First-principles data

formula & space group & system & method & remark & result \\
\hline
U3RuRh2Sn3 & P-6 & +0.5% biaxial strain in the (0001) plane & PBEsol+SOC & - & density of electronic states g(E) within roughly 0.2 eV on either side of the Fermi level 1.687 states/eV per atom; maximum local spin moment 1.559 μB; max. abs. orbital moment on a single atom 2.232 μB \\
CoMo$_{3}$Pt$_{4}$ & Cmm2, no. 35 & - & r²SCAN & - & density of electronic states g(E) within roughly 0.2 eV on either side of the Fermi level 0.812 states/eV per atom; Hill-averaged shear modulus G$_{H}$ 99.28 GPa; aggregate Young's modulus Y (VRH) 265.3 GPa; ν (Hill average) 0.336; v$_{L}$ (polycrystal) 5.040 km/s; polycrystalline shear wave velocity 2.503 km/s \\
Ca2Ni2O5 & P4/mmm & +3.6% biaxial strain in the (110) plane & WC & - & density of electronic states g(E) within roughly 0.2 eV on either side of the Fermi level 0.643 states/eV per atom \\
CuIr$_{3}$La$_{2}$Zn$_{4}$ & P$\bar{4}$m2, no. 115 & - & optPBE-vdW & doubtful & density of electronic states g(E) within roughly 0.2 eV on either side of the Fermi level 0.399 states/eV per atom \\
HfMnNSn & Cmcm, no. 63 & - & r2SCAN+rVV10 & - & density of electronic states g(E) within roughly 0.2 eV on either side of the Fermi level 0.772 states/eV per atom \\
Co$_{3}$MnNi$_{2}$Pt$_{2}$ & P$\bar{4}$m2, no. 115 & - & r²SCAN & - & density of electronic states g(E) within roughly 0.2 eV on either side of the Fermi level 0.574 states/eV per atom; spin polarisation near the Fermi level -51.36 %; maximum local spin moment 3.772 μB \\
IrRh$_{4}$ & R$\bar{3}$m, no. 166 & - & HSEsol & - & density of electronic states g(E) within roughly 0.2 eV on either side of the Fermi level 0.886 states/eV per atom \\
AsAuO$_{2}$V$_{4}$ & P$\bar{6}$m2, no. 187 & constrained to the Ti$_{4}$AuAsO$_{2}$ lattice & LAK & - & density of electronic states g(E) within roughly 0.2 eV on either side of the Fermi level 1.114 states/eV per atom \\
Fe$_{5}$GaGeMn & Amm2, no. 38 & +1% uniaxial strain parallel to [010] & r²SCAN & - & density of electronic states g(E) within roughly 0.2 eV on either side of the Fermi level 0.581 states/eV per atom; spin polarisation near the Fermi level -30.19 %; maximum local spin moment 2.767 μB \\
NiRu$_{4}$V$_{5}$ & P4/mmm, no. 123 & - & PBEsol & - & density of electronic states g(E) within roughly 0.2 eV on either side of the Fermi level 1.383 states/eV per atom \\
Zr2Co2Sn & P4/mbm & -1.5% uniaxial strain along [001] & BEEF-vdW & - & density of electronic states g(E) within roughly 0.2 eV on either side of the Fermi level 0.774 states/eV per atom; total energy per atom referenced to zero strain 1.286 meV atom⁻¹; σ$_{uniaxial}$ (tensile > 0) -1.802 GPa \\
Au$_{5}$In & P$\bar{6}$2m, no. 189 & - & r2SCAN+D4 & - & density of electronic states g(E) within roughly 0.2 eV on either side of the Fermi level 0.286 states/eV per atom \\
HfZrIr2Co2In2 & P-4m2 & -2.4% biaxial strain in the (001) plane, other dimensions held & v2-sregTM & - & density of electronic states g(E) within roughly 0.2 eV on either side of the Fermi level 0.301 states/eV per atom; spin polarisation near the Fermi level 91.30 %; maximum local spin moment 1.115 μB \\
Pb4Ge3Sn & Cmm2 & +1% biaxial strain in the (100) plane & PBEsol & - & density of electronic states g(E) within roughly 0.2 eV on either side of the Fermi level 0.291 states/eV per atom; avg. in-plane stress (+ = tension) 0.537 GPa \\
Ge$_{3}$Pb & P$\bar{4}$m2, no. 115 & (110) plane strained biaxially by +1%, remaining dimensions unchanged & WC & - & density of electronic states g(E) within roughly 0.2 eV on either side of the Fermi level 0.129 states/eV per atom \\
Au4Ge & I4/m & - & HSE06 & - & density of electronic states g(E) within roughly 0.2 eV on either side of the Fermi level 0.275 states/eV per atom; Hill-averaged shear modulus G$_{H}$ 19.59 GPa; aggregate Young's modulus Y (VRH) 55.91 GPa; elastic modulus C$_{11}$ 149.3 GPa; elastic modulus C$_{12}$ 119.0 GPa; elastic modulus C$_{13}$ 119.1 GPa \\
ordered Nb$_{3}$Al$_{0.5}$In$_{0.5}$ & Pm$\bar{3}$, no. 200 & - & optB86b-vdW & - & density of electronic states g(E) within roughly 0.2 eV on either side of the Fermi level 1.409 states/eV per atom \\
elemental selenium & Pm$\bar{3}$m, no. 221 & P = 1.5 GPa & HSE06 & - & density of electronic states g(E) within roughly 0.2 eV on either side of the Fermi level 0.389 states/eV per atom; average band velocity magnitude at E$_{F}$ 19.52 10⁵ m/s \\
1T-niobium(IV) sulfide & P$\bar{3}$m1, no. 164 & -0.5% uniaxial strain parallel to [0001] & r2SCAN+D3(BJ) & - & density of electronic states g(E) within roughly 0.2 eV on either side of the Fermi level 0.599 states/eV per atom; average band velocity magnitude at E$_{F}$ 4.534 10⁵ m/s \\
V4Pt3Co & P4/mmm & on the lattice of V4Ru3Co & r²SCAN & - & density of electronic states g(E) within roughly 0.2 eV on either side of the Fermi level 1.113 states/eV per atom; spin polarisation near the Fermi level 28.06 %; maximum local spin moment 1.873 μB \\
CoHf$_{2}$NiSi$_{4}$ & Pm, no. 6 & - & optPBE-vdW & - & density of electronic states g(E) within roughly 0.2 eV on either side of the Fermi level 0.338 states/eV per atom \\
Hf6VSb2 & P-62m & at 3 GPa & r²SCAN & - & density of electronic states g(E) within roughly 0.2 eV on either side of the Fermi level 0.713 states/eV per atom \\
Ag2SnSbSe4 & P2/m & -3.6% biaxial strain in the (001) plane, other dimensions held & r²SCAN & - & density of electronic states g(E) within roughly 0.2 eV on either side of the Fermi level 0.186 states/eV per atom; total energy per atom referenced to zero strain 30.18 meV atom⁻¹; avg. in-plane stress (+ = tension) -6.216 GPa \\
Si2CSn & Pmm2 & at 4.5 GPa & r²SCAN & doubtful: the average over energy may be far from the value at the Fermi level itself, and can even change the other way & density of electronic states g(E) within roughly 0.2 eV on either side of the Fermi level 0.379 states/eV per atom \\